Simulation summary

At the r2SCAN meta-GGA level, MnMg₄O₅ (010) [No. 71] shows a γ_surf of 0.99 J/m^2.
At the r2SCAN+rVV10 level, Cs8K8Pb15RuCl48 [P-1] shows a heat of formation of -1.76 eV atom⁻¹.
According to r2SCAN meta-GGA, Cu2HgO4 [P-1] (remark: with most of the surface rearranged) has an area-weighted mean surface energy from the Wulff construction of 0.355 J/m^2, a proportion of the equilibrium particle surface occupied by the dominant facet type of 42 %, a particle flatness (Wulff model) of 2.59, a Wulff shape elongation of 1.97, a sphericity of the Wulff shape of 0.67 and a formation energy at a particle size of 5 nm of -0.431 eV atom⁻¹.
At the r2SCAN meta-GGA level, PtV₇ [No. 229] shows a shear elastic modulus of 57 GPa and a Young's modulus E of 156 GPa.
At the r2SCAN meta-GGA level, Sc₂Y₂Ge₂O [No. 139] shows a heat of formation of -1.65 eV atom⁻¹.
According to r2SCAN+rVV10, Ge₆₄O [No. 8] (without spin polarization) has a ρ of 5.31 g/cm³ and an atomization energy per atom of 4.06 eV atom⁻¹.
At the r2SCAN meta-GGA level, Ti₃CaO₇ [No. 62] shows a heat of formation of -3.29 eV atom⁻¹.
According to r2SCAN meta-GGA, titanium monophosphide (TiP) [No. 225] (without spin polarization) has a cell volume per atom of 15.5 A^3/atom.